First-principles data

We ran r2SCAN ΔSCF on r2SCAN+rVV10 geometries on a surface O atom (bonded to H and 2 Hf; donating an H bond to O; 0.3 Å below the adsorbate-free surface's top heavy atom) beside the adsorbed product of the step O-H* + (O)2HfCl2* → (O)3HfCl* + HCl (earlier: HfCl4 binds at O-H and loses Cl as HCl, then the grafted group loses Cl as HCl to another O-H) on hydroxylated monoclinic HfO2(001), with 7.6 bridging OH per nm² (coverage 0.95 per nm²) (remark: its lab check passed, but had no case like this; the product may have lower forms) and found that its O 1s core-level binding energy (CLBE, from the surface's pre-adsorption vacuum level, aligned to one measured peak) is 536.23 eV, its O 1s BE shift from the substrate signal is 0.92 eV, its initial-state contribution to the O 1s core-level shift relative to the substrate peak is 0.14 eV and its core-hole screening contribution to the O 1s BE shift relative to the substrate signal is 0.78 eV.
When a surface O atom (bonded to 3 Zn, and to Mg of the adsorbate; 1.4 Å below the adsorbate-free surface's top heavy atom) beside the adsorbed product of the step O-H* + MgCp2 → O-Mg(C5H5)* + CpH on hydroxylated wurtzite ZnO(10$\bar{1}$0) with 3.0 terminal OH, 3.0 bridging OH and 3.0 H$_2$O per nm² (coverage 0.75 per nm²) is calculated with r2SCAN ΔSCF on r2SCAN+rVV10 geometries (remark: its lab check passed, but had no case like this; the product may have lower forms), the O 1s core-level binding energy (CLBE, from the surface's pre-adsorption vacuum level, aligned to one measured peak) is 535.06 eV, the O 1s BE shift from the substrate signal is 0.11 eV, the initial-state contribution to the O 1s core-level shift relative to the substrate peak is -0.06 eV and the core-hole screening contribution to the O 1s BE shift relative to the substrate signal is 0.17 eV.
When a surface O atom (bonded to 2 Al, and to Al of the adsorbate; 2.2 Å below the adsorbate-free surface's top heavy atom) beside the adsorbed product of the step O-H* + AlMe3 → O-AlMe2* + CH4 on amorphous Al2O3 with 7.2 OH per nm² (coverage 0.90 per nm²) is calculated with r2SCAN ΔSCF on r2SCAN+rVV10 geometries (remark: its lab check passed, but had no case like this; one small patch, and a learned potential made the glass; the surface is metastable, as it has a lower form; the product may have lower forms), the O 1s core-level binding energy (CLBE, from the surface's pre-adsorption vacuum level, aligned to one measured peak) is 536.65 eV, the O 1s BE shift from the substrate signal is 0.62 eV, the initial-state contribution to the O 1s core-level shift relative to the substrate peak is 0.59 eV and the core-hole screening contribution to the O 1s BE shift relative to the substrate signal is 0.03 eV.
When a surface O atom (bonded to Si, and to Si of the adsorbate; level with the adsorbate-free surface's top heavy atom) beside the adsorbed product of the step O-SiH2I* + O3 → O-SiHI(OOOH)* (earlier: SiH2I2 binds at O-H and loses I as HI) on α-cristobalite SiO$_2$(101) slab with single (Q3) silanols at a coverage of 4.9 nm⁻² (coverage 0.61 per nm²) is calculated with r2SCAN ΔSCF on r2SCAN+rVV10 geometries (remark: its lab check passed, but had no case like this; the product may have lower forms), the O 1s core-level binding energy (CLBE, from the surface's pre-adsorption vacuum level, aligned to one measured peak) is 538.27 eV, the O 1s BE shift from the substrate signal is 0.30 eV, the initial-state contribution to the O 1s core-level shift relative to the substrate peak is 0.41 eV and the core-hole screening contribution to the O 1s BE shift relative to the substrate signal is -0.11 eV.